Q: What does r2SCAN+rVV10 give for one N2 molecule on free-standing monolayer h-BN with a ten-atom hole (two fused rings) whose 8 rim atoms each carry one H (the relaxed defect's two sides differ, and one is called the upper)?
A: The vibrational zero-point correction to the saddle-point energy for permeation, measured from the free gas is 0.023 eV.

Task: estimate the r2SCAN+rVV10 result for one He atom on free-standing monolayer 1H-MoS2 with two neighbouring S vacancies in the upper face.
Answer: vibrational zero-point correction to the saddle-point energy for permeation, measured from the free gas 0.113 eV